Calculated properties

- ZrNiIrSn [No. 216]: DFT-r2SCAN CIELAB lightness L* 73, redness (a*) 3, b* (CIELAB color) 3, C* (CIELAB color) 4
- La2IrAg [No. 11]: DFT-r2SCAN unscreened Drude plasma energy 3.50 eV, lowest of the three principal unscreened plasma energies 3.06 eV, lowest-energy plasmon 11.45 eV, solar-weighted absorptance of an optically thick sample 44 %, visible light transmittance of a 10 nm film 26 %, spectral width of the hyperbolic regime 0.00 eV
- Hf4AuPN2 [No. 187]: DFT-r2SCAN hafnium 5d density of states at the Fermi energy per eV per hafnium atom 0.39, gold 5d density of states at the Fermi energy per eV per gold atom 0.088, phosphorus 3p density of states at the Fermi energy per eV per phosphorus atom 0.071, nitrogen 2p density of states at the Fermi energy per eV per nitrogen atom 0.071
- Li2PbGeSe2S2 [No. 5]: r2SCAN with spin–orbit coupling spin-orbit-induced spin splitting in the valence band 30 meV, spin-splitting parameter α of the valence band 0.15 eV Å, spin splitting Δ_CB 760 meV
- Cs4Pa3US12 [Im-3m]: r2SCAN+rVV10 E_above_hull 0.0 meV atom⁻¹, cohesive energy E_c 5.13 eV atom⁻¹, density 5.28 g/cm³, E_form (SOC) -1.813 eV atom⁻¹
- Ti3TaO8 [P1]: DFT-HSE06 maximum absolute local magnetic moment on Ti (atomic-sphere integration) 0.66 μB
- Ag2As2O7 [No. 15]: DFT-r2SCAN total magnetic moment per atom 0.00 Bohr magnetons per atom
- Er2Mo2C3 [No. 12]: DFT-r2SCAN absorption cross section per particle volume (C_abs/V) for a small sphere immersed in water, 400 to 700 nm 19 μm²/μm³, absorption cross section per particle volume (C_abs/V) for a small sphere immersed in water, 700 to 1350 nm 5.9 μm²/μm³